Compound, Symmetry, System, Method, Remark, Result
ordered In0.25Al0.75P, #215, "Nb atom occupying an In lattice site, ordered alloy", hybrid DFT (HSE06), -, upper limit of the stable charge-state range 2 e
Al2SbAs, P-4m2, "Si on Sb's site, an ordered alloy", hybrid DFT (HSE06), not checked against measurements, upper limit of the stable charge-state range 0.00 e; minimum stable charge q_min -1 e
rhombohedral Bi2Te3, R-3m, interstitial Li, r2SCAN+rVV10 with HSE06 band edges, a lower state may be missing; this method missed its lab check, upper limit of the stable charge-state range 1 e; minimum stable charge q_min 0.00 e
rhombohedral BaTiO3, R3m, interstitial Co, hybrid DFT (HSE06), a lower state may be missing; the carriers may be the host's own; a charge may not be stable; a further charge may be stable; this method missed its lab check, upper limit of the stable charge-state range 5 e; minimum stable charge q_min -1 e
luzonite-type Ga0.75Al0.25As, -, "vanadium atom occupying an Al lattice site, ordered alloy", DD-RSH-CAM, this method missed its lab check, upper limit of the stable charge-state range 0.00 e; minimum stable charge q_min -1 e
zirconium orthosilicate, #141, Na atom occupying a Zr lattice site, DD-RSH-CAM, a further charge may be stable, upper limit of the stable charge-state range 3 e; minimum stable charge q_min -3 e
GaAl3P4, P-43m, "interstitial Ni, an ordered alloy", hybrid DFT (HSE06), a lower state may be missing; this method missed its lab check, upper limit of the stable charge-state range 1 e; minimum stable charge q_min 0.00 e
ordered Mg0.125Zn0.875Se, #216, "Si interstitial, ordered alloy", hybrid DFT (HSE06), a lower state may be missing; the guest may have taken a host atom's site; a further charge may be stable; this method missed its lab check, upper limit of the stable charge-state range 4 e
BiSbTe3, #10, "Pb atom occupying a Bi lattice site, ordered alloy", DD-RSH-CAM, this method missed its lab check, upper limit of the stable charge-state range 0.00 e; minimum stable charge q_min -1 e
YAG (yttrium aluminum garnet), -, Cr interstitial, hybrid DFT (HSE06), a lower state may be missing; a further charge may be stable; this method missed its lab check, upper limit of the stable charge-state range 4 e; minimum stable charge q_min 0.00 e
In4AsP3, P-43m, "interstitial Fe, an ordered alloy", r2SCAN+rVV10 with HSE06 band edges, a lower state may be missing; a further charge may be stable, upper limit of the stable charge-state range 2 e; minimum stable charge q_min 0.00 e
B-niobia, #15, Rh atom occupying a Nb lattice site, DD-RSH-CAM, a further charge may be stable, upper limit of the stable charge-state range 2 e; minimum stable charge q_min -2 e